First-principles data

Within r2SCAN+rVV10, a Ga₂Se₃ monolayer in the α-In₂Se₃ structural family (at +1% biaxial strain, uniform polarization reversal at fixed lattice, starting with the fourfold metal below and sixfold above, s is the path length over all atoms) (remark: not checked against measurements) is found to have an energy relative to the start at s = 1.99 Å of 19.5 meV per 5-atom cell and an energy relative to the start at s = 2.33 Å of 16.6 meV per 5-atom cell.